## zinc-blende InP (space group F-43m), +1% biaxial strain in the (001) plane, other dimensions held
mBJ results
calculated band gap: 1.24 eV
measured: unstrained InP (F-43m): band gap 1.35 eV (300 K)